DFT results

At the RPBE level, HCl on bare WC(0001) (W termination) (coverage 1.14 per nm², intact) (remark: the same calculation in r2SCAN+rVV10 missed its lab check; at best metastable, as a reacted form is lower in r2SCAN+rVV10) shows a ΔE_ads (negative means binding) of 0.03 eV.